Simulation summary

underdense amorphous InGaZnO4 of density 5.53 g/cm³, O atom (bonded to 4 In; to 3 In and 1 Ga without the defect; 2.97 Å from the defect) at interstitial H (charge -1; as H on metal; nearest metals In at 1.7 Å, Zn at 2.7 Å, In at 2.7 Å, Zn at 3.9 Å and Ga at 3.9 Å) | HSE06 on r2SCAN geometries (remark: such values missed their lab check; a learned potential made the glass; usually not the lowest form at this charge; includes a lasting rearrangement of the glass) | ¹⁷O quadrupolar coupling constant C_Q: -3.51 MHz
α-quartz SiO2 (space group P3221), F on O's site next to F on O's site, charge -1, spin 1/2, about C1 symmetry, nucleus: Si with 1 F at 1.65 Å, 2 O at 1.70 Å and 1 Si at 2.35 Å, part of the defect and with the most spin | r2SCAN on HSE06 geometries (remark: this charge is never the stable one) | net spin within the atom's Voronoi cell: 0.433 electrons
surface decomposition of SiI3N(CH3)2* to SiI2N(CH3)2* + I* on the Si termination of TiSi2(111) in the C54 phase | rev-vdW-DF2 (remark: this method missed its lab check) | Ea from the adsorbed reactant: 0.27 eV | ETS relative to the gas-phase reactant: -0.65 eV
amorphous Si3N4 with 4.3 NH2 and 4.3 NH per nm², reaction N-H* + Hf(MeCp)2Me(OMe) → N-Hf(MeCp)2Me* + MeOH (Hf(MeCp)2Me(OMe) = methoxo(methyl)bis(methylcyclopentadienyl)hafnium) at a full inhibitor layer of acetylacetone (enol) (bound by Hacac + NH2* → C5H7O2* + NH3; 3.4 per nm²), less one molecule per cell,, 1.16 nm² cell | rev-vdW-DF2//r2SCAN+rVV10 (remark: not checked against measurements; a spectator ligand has slipped on or left its metal; its edge-sharing tetrahedra may be unusually reactive; one patch of a glass that a learned potential made; the slab has a lower form) | final-state energy with products adsorbed, relative to reactants at infinite separation: 2.49 eV
the gas-phase reaction HMe-amd → CH3NC(CH3)NCH2 + H2, HMe-amd: N,N'-dimethylacetamidine | PBE0-D3(BJ) (remark: the same calculation in ωB97M-V missed its lab check on main-group barriers) | ΔH‡ at 298 K for one step: 308.3 kJ/mol | activation entropy of an individual reaction step at 298 K and 1 bar: -17 J/(mol K)
perovskite SrTiO3, (110) film at +1% biaxial strain, space group Cc, pseudocubic axes a ≤ b | PBEsol on r2SCAN+rVV10 geometries (remark: not checked against measurements; its symmetry isn't settled) | average BEC of O along a: -3.22 e | average Born effective charge of O along the b axis: -3.22 e | mean Born effective charge Z*cc of O: -3.05 e
macedonite (TiPbO3), Ru-for-Ti substitution (Ru(Ti)) | DFT (r2SCAN) (remark: the spin is unsure) | m_loc(Ru), q = +1, PAW-sphere projection: 1.91 μ_B | m_loc(Ru), q = 0, PAW-sphere projection: 1.39 μ_B | m_loc(Ru), q = -1, PAW-sphere projection: 0.82 μ_B
wz-Al0.67Sc0.33N alloyed with P at an anion fraction of 2.08%, stress-free, one quasi-random Al32Sc16PN47 cell | hybrid DFT (HSE06) | ε⊥^S (static, E ⊥ c): 9.44 | clamped static relative permittivity along the c axis: 13.26
AlNi (space group Pm-3m), surface step running in the [011] direction on the (100) facet with aluminum termination, unreconstructed, one layer high, from the vicinal (2 -1 1) surface with terraces 4.0 Å wide, third lowest-energy edge termination in PBEsol at midway chemical potentials, whose least coordinated atom is Al with 4 neighbours, with 1 more Al atom per period than the crystal and its terraces would have, for the Ni atom with 13 neighbours within 2.98 Å | DFT (PBEsol) | atomic shift from the bulk-truncated position perpendicular to the vicinal plane (positive toward the vacuum): 0.01 Å | mean bond strain with respect to the bulk crystal: -0.3 % | centroid of the occupied d-projected DOS with respect to EF: -2.39 eV
charge-compensated La/Si co-doped polar orthorhombic Hf0.5Zr0.5O2 (Pca2_1) with La on 6.25% and Si on 3.12% of cation sites and vacancies on 1.56% of O sites, stress-free, one quasi-random Zr15Hf14La2SiO63 cell, uniform polarization reversal with the polar and spacer layers swapping roles | r2SCAN+rVV10 (remark: this method missed its lab check; includes an atom's hop to another site; real films switch at far lower fields) | intrinsic coercive field for forward switching, from the steepest slope of the energy path: 15.7 MV/cm | intrinsic Ec from the steepest slope of the path (backward): 13.8 MV/cm
N2 molecule at an interstitial site in amorphous InGaZnO with an In:Ga:Zn ratio of 1:3:2, at a site beside a void where it rests at charge 0 as an N2 molecule, with N bonded to no metal, and N bonded to no metal, Fermi level at the conduction band minimum, against N2 gas | DFT (r2SCAN) (remark: a learned potential made the glass; not checked against measurements; without dispersion; one site in one model) | charged-state formation energy (q = 0): 1.03 eV
pair of neutral O and Si atoms in vacuum, lowest electronic state found, head-on collision, by centre-of-mass energy | scalar-relativistic LDA (remark: not checked against measurements) | apsis of the collision at 1 eV: 1.113 Å | apsis of the collision at 3 eV: 1.090 Å | apsis of the collision at 10 eV: 1.027 Å | apsis of the collision at 30 eV: 0.916 Å | apsis of the collision at 100 eV: 0.722 Å | apsis of the collision at 300 eV: 0.4965 Å
HfO2 (space group Pca21), C on O's site next to a vacancy of O, in its lowest form at each charge | DD-r2SCAN (remark: not checked against measurements) | P_min (q = -2, EF at VBM), lowest principal value of the elastic dipole tensor Pij (P > 0 for expansion): 5.3 eV | second-largest principal value of the elastic dipole tensor Pij at q = -2 with the Fermi level at the valence band edge (positive sign for expansion): 8.0 eV | elastic dipole tensor, max. principal value (q = -2, EF at VBM, > 0 for expansion): 14.6 eV
unsupported (100) nanosheet comprising 6 cationic layers of m-ZrO2 (P21/c), with 2 NH3 taken up on each face per 28 Å² cell | LDA on r2SCAN+rVV10 geometries (remark: not checked against measurements; sensitive to the arrangement of H) | absolute difference in E_vac between the top and bottom surfaces: 0.00 eV
the gas-phase reaction Sn(MeCp)2 → Sn(MeCp) + MeCp | PBE0-D3(BJ) | minimum Sn-C distance to the leaving ligand in the reactant: 2.573 Å | max. Sn-C bond length, leaving ligand in reactant: 2.837 Å | summed Wiberg-Mayer bond order to the departing ligand: 0.97 | q_Bader(LG), reactant (LG = leaving group): -0.50 e | De to unrelaxed fragments: 304 kJ/mol
c-Si, vacancy–B defect pair (V(Si)–B(Si)), charge -1, C3v symmetry | HSE06 at r2SCAN's lattice (remark: the ground state's spin is unsure) | mean B–Si distance over 3 neighbors of the defect B atom in a 64-site cell: 2.043 Å